DFT-PBEsol run on tetragonal AlCu2BSe4 (space group #82) finished: orientationally averaged refractive index in the long-wavelength limit = 3.011
DFT (LDA) run on tetragonal AlAgSiO4 (space group #82) finished: volume = 12.9 Å³ per atom
PET-OMat-S (machine-learned potential) run on MgCdAs4 (space group P2221), 2 + 2 superlattice finished: bulk modulus B0 = 34 GPa
r2SCAN0+SOC run on trigonal Be7MgS5Se3 (space group #156) finished: calculated minimum direct energy gap = 5.427 eV